Computed values

Formula  Space group  Case  Method  Surface energy [J/m2]
(0001)-oriented NiSn₃ surface  #176  film thickness 4.0 Å  GGA-PBEsol  0.7